With r²SCAN, we obtain for an O atom (bonded to 1 Ga and 2 Zn; to 1 Ga and 3 Zn without the defect; 2.93 Å from the defect) at an O vacancy (charge +2; the missing O was bonded to 1 In and 2 Zn; nearest metals Zn at 2.6 Å, Zn at 2.7 Å, In at 3.1 Å, Zn at 3.5 Å and Ga at 3.6 Å) in amorphous InGaZnO4 (cooled at 270 K/ps) (remark: not checked against measurements; a learned potential made the glass; includes a lasting rearrangement of the glass; without the cell's charged background, about 0.2 eV higher per unit of positive charge; with the core hole its sign may differ) an initial-state ΔBE(O 1s) vs. the O mean in the defect-free film of 0.40 eV and an initial-state O 1s core-level binding energy shift relative to the same atom in the defect-free structure of 0.08 eV.